{"compound": "Zr2CrSi6", "space_group": "C222", "system": "-3.6% biaxial strain in the (100) plane", "method": "PBE", "distance from Zr to its farthest first-shell neighbor [Å]": 3.228, "ε⊥ (normal to the (100) plane) [%]": 1.888}
{"compound": "HfZrW3Ti3Si8", "space_group": "Pmm2", "system": "-1.2% isotropic strain within the (001) plane", "method": "PBE", "distance from Zr to its farthest first-shell neighbor [Å]": 3.126, "ε⊥ (normal to the (001) plane) [%]": 1.520}
{"compound": "MgHfZr2", "space_group": "Pmm2", "system": "at 4 GPa", "method": "PBEsol", "distance from Zr to its farthest first-shell neighbor [Å]": 3.164, "change in cell volume [%]": -4.363}
{"compound": "ordered Zr0.5Ti0.5Cu", "space_group": "Amm2", "system": "-1.6% isotropic strain within the (100) plane", "method": "PBEsol", "distance from Zr to its farthest first-shell neighbor [Å]": 3.177, "ε⊥ (normal to the (100) plane) [%]": 1.653}
{"compound": "ordered Zr0.5Ti0.5O2", "space_group": "Pmma", "system": "-1.5% uniaxial strain parallel to [010]", "method": "PBEsol", "distance from Zr to its farthest first-shell neighbor [Å]": 2.198, "⟨ε⊥⟩ [%]": 0.573}
{"compound": "Hf3Zr2C4N", "space_group": "Cm", "system": "-1% isotropic strain within the (100) plane", "method": "PBEsol", "distance from Zr to its farthest first-shell neighbor [Å]": 2.328, "ε⊥ (normal to the (100) plane) [%]": 0.513}
{"compound": "ZrTi2SnS8", "space_group": "C2/m", "system": "+3% uniaxial strain along [100]", "method": "PBE+D3(BJ)", "distance from Zr to its farthest first-shell neighbor [Å]": 2.569, "⟨ε⊥⟩ [%]": -0.343}
{"compound": "ZrNiSi2", "space_group": "Pmn21", "system": "-1.5% isotropic strain within the (100) plane", "method": "PBEsol", "distance from Zr to its farthest first-shell neighbor [Å]": 3.379, "ε⊥ (normal to the (100) plane) [%]": 1.287}
{"compound": "ordered Zr0.25Ti0.75O2", "space_group": "C222", "method": "PBE", "distance from Zr to its farthest first-shell neighbor [Å]": 2.129}
{"compound": "ordered Hf0.5Zr0.25Ti0.25O2", "space_group": "C222", "system": "+3.6% isotropic strain within the (001) plane", "method": "PBEsol", "distance from Zr to its farthest first-shell neighbor [Å]": 2.122, "ε⊥ (normal to the (001) plane) [%]": -4.400}
{"compound": "monoclinic zirconium dioxide", "system": "+1.5% isotropic strain within the (001) plane", "method": "PBE", "distance from Zr to its farthest first-shell neighbor [Å]": 2.329, "ε⊥ (normal to the (001) plane) [%]": -1.323}
{"compound": "ordered Hf0.5Zr0.5O2", "space_group": "Pmmn", "method": "PBEsol", "distance from Zr to its farthest first-shell neighbor [Å]": 2.073}